First-principles data

crystal  space group  system  functional  result
NiCo2Ir2ZnGa2  P4mm, #99  -  HISS  density of states N(E) averaged over approximately EF ± 0.2 eV 0.178 states/eV per atom; spin polarization around the Fermi energy 16.90 %; largest local spin magnetic moment μ_spin 1.785 μ_B
Mo8Ni  I4/mmm, #139  on the lattice of V8Ni  DFT (PBEsol)  density of states N(E) averaged over approximately EF ± 0.2 eV 0.952 states/eV per atom